HSE06 on r²SCAN geometries run on low-density amorphous InGaZnO4 (5.53 g/cm³), In atom (bonded to 4 O; 2.87 Å from the defect) at interstitial H (charge -1; as H on metal; nearest metals Zn at 1.7 Å, In at 1.9 Å, Zn at 2.9 Å, In at 2.9 Å and In at 3.4 Å) (remark: such values missed their lab check, which had only other elements; a learned potential made the glass; usually not the lowest form at this charge) finished: quadrupole coupling C_Q of ¹¹⁵In = -160 MHz